Crystal	Space group	Case	Functional	Remark	Result
gas-phase reaction Ti(OtBu)4 + NH3 → Ti(NH2)(OtBu)3 + tBuOH	-	-	ωB97M(2)//PBE0-D3(BJ)	not checked against measurements	molar enthalpy of reaction, Δ_rH_m, at 298 K 79.2 kJ/mol
B₄C	Cm, no. 8	chromium at an interstitial site	hybrid DFT (HSE06)	a lower state may be missing; this method missed its lab check on levels	emission bandwidth at 300 K for electron capture by a center of charge +2 0.33 eV
amorphous InGaZnO₄ (a-InGaZnO₄)	-	O atom (bonded to 1 In, 1 Ga and 1 Zn at 1.83 to 2.16 Å), pristine, quenched model 2	HSE06 on r2SCAN geometries	such values missed their lab check; a learned potential made the glass	¹⁷O quadrupole coupling C_Q (eQV_zz/h) 4.99 MHz
wurtzite GaN with Ca on 16.7% of the cation sites and Hf on 16.7% of the cation sites	-	stress-free, one quasi-random Ga32Ca8Hf8N48 cell	DFT (PBEsol)	not checked against measurements	√(C33^D/ρ) 5.99 km/s
wurtzite GaN alloyed with La at 16.7% of the cation sites	-	(0001) film, +3% epitaxial strain, one Ga₄₀La₈N₄₈ SQS supercell	DFT (PBEsol)	the same calculation in HSE06 missed its lab check	theoretical band gap (counting any defect levels) 1.15 eV
gadolinium and cerium co-doped monoclinic Hf₀.₅Zr₀.₅O₂ (P21/c) on 12.5% and 6.25% of cation sites respectively, with 3.12% of O sites vacant for charge compensation	-	0 GPa, Hf₁₃Zr₁₃Gd₄Ce₂O₆₂ quasirandom supercell, single configuration	DFT-LDA	not checked against measurements	shortest pseudocubic lattice parameter 5.153 Å; intermediate edge length of the pseudocubic cell 5.195 Å; longest pseudocubic lattice constant 5.298 Å
CH₂NH₂_ads → CH₂NH_ads + H_ads on silicon-terminated Mo₃Si(110)	-	-	r2SCAN+rVV10//rev-vdW-DF2	not checked against measurements	energy change of the surface reaction, each species adsorbed on its own 0.44 eV
the reaction CH4* → CH3* + H* on Si-terminated NiSi2(111)	-	-	rev-vdW-DF2	not checked against measurements	energy change of the surface reaction, each species adsorbed on its own -0.41 eV
HCO on Co/Si-terminated CoSi₂(110)	-	-	rev-vdW-DF2	this method missed its lab check	reaction energy to form it from the gases CH₄, H₂O and H₂ 1.26 eV
RuO₂	P4₂/mnm, no. 136	hydrogen trapped by the ruthenium vacancy	DFT (r2SCAN)	not checked against measurements; run without spin, though r2SCAN would give the crystal moments; it has a very soft mode at the vacancy, so its vibrations are rough	common logarithm of the vacancy content per matrix atom that puts half of the H in H–vacancy complexes at 100 °C -19.0; common logarithm of the vacancy content per matrix atom that puts half of the H in H–vacancy complexes at 400 °C -11.0; common logarithm of the vacancy content per matrix atom that puts half of the H in H–vacancy complexes at 800 °C -7.2
gas-phase reaction SnCl3(O2CH) → SnCl3 + O2CH	-	-	a collision-limit estimate on r2SCAN-D4//PBE0-D3(BJ)	not checked against measurements	log10 k∞ (s⁻¹), upper bound, 200 °C -14.8; log10 k∞ (s⁻¹), upper bound, 300 °C -8.9; log10 k∞ (s⁻¹), upper bound, 400 °C -4.7
ordered Hf₀.₅Zr₀.₅O₂	Pc, no. 7	pair made of the oxygen vacancy and a silicon-on-hafnium substitution, ordered phase of the alloy, minimum-energy defect configuration at each q	DFT (r2SCAN)	the supercell may bias an open shell's anisotropy; not checked against measurements	lowest principal value of the elastic dipole tensor for q = -1, EF = E_VBM (positive = expansive) 0.5 eV; median eigenvalue of Pij for q = -1 and EF = Ev (positive = lattice expansion) 4.6 eV; largest principal elastic dipole component, q = -1, Fermi level referenced to and set at the VBM (positive sign for lattice dilation) 7.0 eV
the gas-phase dissociative electron attachment e⁻ + Mg(EtCp)2 → Mg(EtCp) + EtCp⁻	-	-	ωB97M-V//ωB97X-D3(BJ)	not checked against measurements	thermodynamic energy threshold E_thr at 0 K 1.85 eV
a-In-Ga-Zn-O (In:Ga:Zn = 3:1:1) containing an H_i defect	-	sample average, EF set to the CBM, μ = ½E(H₂)	HSE06 (relaxed in HSE06)	a learned potential made the glass; the activation energy is too high, to judge by measurements	formation plus migration energy for long-range diffusion, from the lowest-energy site, charge state +1 0.07 eV
wurtzite GaN alloyed with Lu at 33.3% of the cation sites	-	(0001) film, 0% biaxial strain, one Ga₃₂Lu₁₆N₄₈ SQS, single-domain	r2SCAN+rVV10	-	e33^clamped-ion -0.79 C/m²; internal-strain contribution to the piezoelectric constant e33 2.55 C/m²; C33 at fixed internal atomic coordinates 353 GPa
amorphous Al₂O₃ with 7.2×10¹⁴ OH/cm²	-	reaction O-[C2H5]* + MoO2Cl2 → O-MoOCl2(O[C2H5])* at a full inhibitor layer of iodoethane (bound by EtI + H* → C2H5* + HI; 4.5 per nm²), less one molecule per cell,, surface cell area 1.11 nm²	ωB97M-V//r2SCAN+rVV10	not checked against measurements; one patch of a glass that a learned potential made; the slab has a lower form	ΔETS (vs. separated reactants) 1.60 eV; ΔE‡ (from the adsorbed state) 2.83 eV; ΔEr for forming the adsorbed products from the non-interacting reactants -0.71 eV